First-principles data

Q: What does SevenNet-l3i5 (machine-learned potential) give for CdAlSbSe (R3m, no. 160)?
A: The wavenumber of the lowest-lying optical phonon at the Brillouin zone centre (negative if imaginary) is 40.03 cm-1.